Calculated properties

HSE gives CaMgC$_3$ [Pmn2$_1$] a computed E$_g$ of 1.9 eV.